## saddle point for O migration into the Rh(111) surface, 1.8 O atoms/nm², between its most stable site up to 2.15 Å deep and that 2.15 to 4.3 Å deep
rev-vdW-DF2 results
O vibrational frequency (lower of two transverse modes, frozen lattice): 429 cm-1
ν_⊥(O) (higher of two modes perpendicular to the path, fixed host): 607 cm-1

## transition state for diffusion of O into the Si-terminated C54-TiSi2(111) surface, axes a < b < c, the most weakly bound atom of an adsorbed layer of 4.4 O atoms/nm² (3 per cell), with the others left on the surface, between its most stable site up to 2.15 Å deep and that 2.15 to 4.3 Å deep
rev-vdW-DF2 results
remark: the clean surface is partly reconstructed
O vibrational frequency (lower of two transverse modes, frozen lattice): 466 cm-1
ν_⊥(O) (higher of two modes perpendicular to the path, fixed host): 580 cm-1